Calculated properties

tetragonal Au4Ti (No. 87), uniaxial strain ∥ [100]: +1.5%, transverse dimensions constant
functional: PET-OMAD-S (machine-learned potential)
strain energy: 2.312 meV per atom
uniaxial stress (tension positive): 2.949 GPa

monoclinic Al2AsIn3N2P2 (No. 6), +1% [001] uniaxial strain
functional: SG4
strain energy: 0.724 meV per atom
uniaxial stress (tension positive): 1.236 GPa

trigonal Pt2S3Se3Sn (No. 156), ε_biax = -0.8% in the (0001) plane
functional: PET-OMat-S+D3(BJ) (machine-learned potential)
remark: doubtful: it relaxed to a cell whose proportions differ from the given one's by over 8%
strain energy: 1.422 meV per atom
average of the two in-plane principal stresses (tension taken as positive): -1.414 GPa

orthorhombic BaO6PbTi2 (No. 38), +1.6% [010] uniaxial strain
functional: PBEsol
strain energy: 1.978 meV per atom
uniaxial stress (tension positive): 3.301 GPa

orthorhombic ordered Sc0.2Al0.8N (No. 71), ε_biax = -2.4% in the (001) plane
functional: PBEsol
remark: doubtful: two programs disagree under PBEsol
strain energy: 20.43 meV per atom

hexagonal AgAs2AuEu2 (No. 187), +1% [1-100] uniaxial strain
functional: MACE-MPA-0 (machine-learned potential)
strain energy: 0.558 meV per atom
uniaxial stress (tension positive): 0.733 GPa

rhombohedral BiCsSSe (No. 160), ε_biax = +1.6% in the (0001) plane
functional: PET-OMat-S (machine-learned potential)
strain energy: 2.985 meV per atom
average of the two in-plane principal stresses (tension taken as positive): 0.893 GPa

tetragonal Mo8V (No. 139), +2.4% (001) biaxial strain, out-of-plane dimension fixed
functional: PET-OMat-S (machine-learned potential)
strain energy: 30.16 meV per atom
average of the two in-plane principal stresses (tension taken as positive): 12.29 GPa

hexagonal CuLa3Se7Sn (No. 173), +2% (0001) biaxial strain, out-of-plane dimension fixed
functional: PBEsol
strain energy: 7.576 meV per atom
average of the two in-plane principal stresses (tension taken as positive): 2.345 GPa

cubic Cs2I6Nb (No. 225), ε_biax = -1.2% in the (110) plane
functional: PBEsol
strain energy: 0.943 meV per atom
average of the two in-plane principal stresses (tension taken as positive): -0.313 GPa

MgCdZnHgTe4 (Pmm2), -2% uniaxial strain along [010]
functional: PET-MAD-S 1.6 (machine-learned potential)
strain energy: 1.884 meV per atom
uniaxial stress (tension positive): -0.910 GPa

TaAs2 (C2/m), +3% uniaxial strain along [010], other dimensions held
functional: PET-OMAD-S (machine-learned potential)
strain energy: 9.080 meV per atom
uniaxial stress (tension positive): 5.520 GPa

Ir8Te5S7 (P1), +1.2% biaxial strain in the (001) plane
functional: PBEsol
strain energy: 5.021 meV per atom
average of the two in-plane principal stresses (tension taken as positive): 3.655 GPa

rhombohedral Co4Si3Zn (No. 146), ε_biax = -2.4% in the (0001) plane
functional: r2SCAN
remark: doubtful
strain energy: 18.06 meV per atom

monoclinic Ge4S2SeSn4Te5 (No. 10), ε_biax = +3% in the (001) plane
functional: PET-OMAD-S (machine-learned potential)
strain energy: 8.191 meV per atom
average of the two in-plane principal stresses (tension taken as positive): 1.692 GPa

delafossite AgInO2 (R-3m), -3% biaxial strain in the (11-20) plane
functional: PBEsol
strain energy: 22.36 meV per atom
average of the two in-plane principal stresses (tension taken as positive): -8.092 GPa